Simulation summary

tetragonal MgLaAlO4 in No. 107 was studied in r²SCAN, where its density equals 5.027 g/cm³, its mean distance to the nearest neighbour equals 1.876 Å, its lattice constant a equals 3.822 Å, its lattice constant c equals 11.50 Å and its mean distance from the Al site to its 9 nearest neighbours equals 2.439 Å.
Within WC, L11 NiCu (remark: doubtful) is found to have a net moment of 0.10 μB/atom.